crystal	symmetry	system	theory	remark	result
gas-phase dissociative ionization e⁻ + BCl2(StBu) → BCl(StBu)⁺ + Cl + 2 e⁻	-	-	r²SCAN-D4//ωB97X-D3(BJ)	not checked against measurements	thermochemical threshold energy at 0 K 11.32 eV
formation of [Pd(C$_3$H$_4$N$_2$)(OH)(H$_2$O)$_2$]⁺ from [Pd(H$_2$O)$_4$]²⁺ and C$_3$H$_3$N$_2$⁻ with release of H$_2$O in aqueous solution	-	ligand, in any protonation state: imidazole	PBE0-D3(BJ)/SMD//B3LYP-D4 with no outer waters	the same calculation in ωB97M-V/SMD missed its lab check; the method's mean absolute error on like measurements is 8.8 log units	log10 of the binding constant at 25 °C 32.9
rhombohedral Rh$_3$Te$_8$	R-3, rhombohedral	r2SCAN-relaxed structure	LAK + Boltzmann transport with a constant mean free path	the same calculation in r2SCAN missed its lab check; without dispersion, so weakly bound layers or chains may lie too far apart; so anisotropic that a polycrystal's value can lie far from the mean	ordinary weak-field Hall coefficient at 295 K (negative if electron-like) (field along a) -17.7 ×10⁻¹⁰ m³/C; ordinary weak-field Hall coefficient at 295 K (negative if electron-like) (field along c) -15.8 ×10⁻¹⁰ m³/C; ordinary weak-field Hall coefficient at 295 K (negative if electron-like) (averaged over directions) -17.1 ×10⁻¹⁰ m³/C
an N vacancy near the interface of Si3N4 on the polar faces of Al0.25Ga0.75N	-	3.7 Å into the amorphous Si3N4 from interface 2, the N face, (000-1), of Al0.25Ga0.75N against Si3N4, at a site bonded to 3 Si	DFT-HSE06	one site in one model; a metastable level; the glass itself may hold the carrier; includes a wider rearrangement of the stack; the defect moves or rebonds away from this site; not converged with the cell's size; this method missed its lab check	transition level above valence band of Al0.25Ga0.75N (+3/+2) 3.11 eV; transition level below conduction band of Al0.25Ga0.75N (+3/+2) 0.61 eV; transition level above valence band of amorphous Si3N4 (+3/+2) 2.47 eV; transition level below conduction band of amorphous Si3N4 (+3/+2) 1.97 eV
Mo(110)-(2×1) with 0.5 ML of O in threefold hollow sites	-	C atom (bonded to 4 C) of intact adsorbed tBuCOOH, adsorbed at an areal density of 0.89/nm²	r²SCAN ΔSCF on r²SCAN+rVV10 geometries	not checked against measurements	initial-state part of the C 1s shift (relative to C bonded to 4 C in gaseous tBuCOOH, after adding the adsorbate-free surface's work function) 1.22 eV
Zr5GaSn3	P63/mcm	r2SCAN structure	HSE06 + Boltzmann transport with a constant mean free path	the same calculation in r2SCAN missed its lab check; the mean Hall coefficient's sign depends on the scattering that is assumed; may not be converged; so anisotropic that a polycrystal's value can lie far from the mean	ordinary weak-field Hall coefficient at 295 K (negative if electron-like) (field along a) -0.851 ×10⁻¹⁰ m³/C; ordinary weak-field Hall coefficient at 295 K (negative if electron-like) (field along c) -4.43 ×10⁻¹⁰ m³/C; ordinary weak-field Hall coefficient at 295 K (negative if electron-like) (averaged over directions) -2.04 ×10⁻¹⁰ m³/C
polar orthorhombic (Pca21) HfO2 with Mn on 6.25% of the cation sites and compensating vacancies on 3.12% of the O sites	-	stress-free, one quasi-random Hf30Mn2O62 cell, single domain, axis 1 the long one and 3 along the polarization as counted from fluorite	DFT (LDA)	not checked against measurements	elastic constant C44 82 GPa; elastic constant C55 83 GPa; elastic constant C66 119 GPa
Rh growth on Rh(111) by thermal ALD with the Rh(cod)(acac)–NH$_3$–H$_2$ pulsing sequence	-	doses: 10 Pa for 2 s then 100 Pa for 10 s then 100 Pa for 10 s, with 5 s purges, acac: acetylacetonate, cod: 1,5-cyclooctadiene	a mean-field microkinetic model on optB88-vdW//rev-vdW-DF2 (worse than guessing on published processes)	this model missed its lab check; the model has no sink for the precursor's carbon, so any that stays limits growth; no growth of Rh, with solid C favoured; that may be false, as this functional puts deposition too far uphill; not yet steady	net Rh growth per cycle (100 °C) 0.0061 atoms/nm²
zircon-type HfSiO$_4$	-	W at an interstitial site, most stable configuration on the diffusion path	DFT-PBEsol	not checked against measurements	relaxation volume (charge +2, Fermi level at the valence band top) 12.5 Å³; relaxation volume (charge +2, Fermi level at the conduction band bottom) 19.8 Å³
capture of a free electron by vapor-phase CoO(OH)$_2$ with dissociation to CoO(OH)⁻ + OH	-	-	B2GP-PLYP-D3(BJ)//ωB97X-D3(BJ)	not checked against measurements	thermochemical threshold energy at 0 K -0.82 eV
amorphous Ga-Zn-O with Ga:Zn = 1:2	-	Zn atom (bonded to 5 O; to 4 O without the defect; 3.16 Å from the defect) at interstitial H (charge +1; as a hydroxyl; nearest metals Zn at 2.3 Å, Zn at 2.4 Å, Ga at 2.5 Å, Zn at 2.5 Å and Zn at 2.6 Å)	HSE06 on r²SCAN geometries	such values missed their lab check; a learned potential made the glass	quadrupole coupling C_Q of ⁶⁷Zn 18.5 MHz
amorphous In-Ga-Zn oxide (In:Ga:Zn = 2:2:1)	-	O atom (bonded to 4 In; to 4 In and 1 Ga without the defect; 2.98 Å from the defect) at interstitial H (charge -1; as a hydroxyl; nearest metals Zn at 2.6 Å, In at 2.7 Å, In at 2.8 Å, In at 3.0 Å and Ga at 3.2 Å)	HSE06 on r²SCAN geometries	such values missed their lab check; a learned potential made the glass; metals trap two of the electrons, and in HSE06 such forms are almost never as stable as charge +1; includes a lasting rearrangement of the glass	quadrupole coupling C_Q of ¹⁷O 5.24 MHz
a 4-atom Ti cluster on Cu(100)	-	unreacted with the surface	r²SCAN+rVV10	this method missed its lab check; its magnetic state differs between methods	energy of the heaped or upright form less the flat-lying form 1.44 eV
cubic InP	F-43m, cubic	Ta at an interstitial site	DFT-HSE06	a lower state may be missing; a charge may not be stable; this method missed its lab check	highest stable charge 5 e
a-Si$_3$N$_4$ with 4.3 NH$_2$/nm² and 4.3 NH/nm²	-	(1-ethyl-1,4-cyclohexadiene)(ethylbenzene)ruthenium adsorbed, 1.16 nm² surface unit cell, gas-phase pressure of 10 Pa	transition-state theory on rev-vdW-DF2//r²SCAN+rVV10	not checked against measurements; crowded by its periodic images; one patch of a glass that a learned potential made; the slab has a lower form	log10 of the equilibrium fractional coverage by the intact molecule, ignoring reactions (250 °C) -6.6
amorphous mixed oxide of indium, gallium and zinc in the atomic proportions 2:1:1	-	random O atom, defect-free	r²SCAN with a full core hole	such values missed their lab check; a learned potential made the glass	onset of the O K-edge absorption (where the cross-section reaches 0.25 Mb, with 1 eV broadening, calibrated to ZnO's measured peak, mean over the 4 sites where it's bonded to 3 In) 531.07 eV; onset of the O K-edge absorption (where the cross-section reaches 0.25 Mb, with 1 eV broadening, calibrated to ZnO's measured peak, mean over the 5 sites where it's bonded to 3 In and 1 Zn) 531.67 eV; onset of the O K-edge absorption (where the cross-section reaches 0.25 Mb, with 1 eV broadening, calibrated to ZnO's measured peak, mean over the 5 sites where it's bonded to 4 In) 531.50 eV; onset of the O K-edge absorption (where the cross-section reaches 0.25 Mb, with 1 eV broadening, calibrated to ZnO's measured peak, mean over the 3 sites where it's bonded to 1 In and 2 Ga) 532.38 eV; centroid of the O K-edge absorption (over 528 to 548 eV, with 1 eV broadening, calibrated to ZnO's measured peak, mean over 32 sites) 538.42 eV; centroid of the O K-edge absorption (over 528 to 548 eV, with 1 eV broadening, calibrated to ZnO's measured peak, lowest of 32 sites) 538.07 eV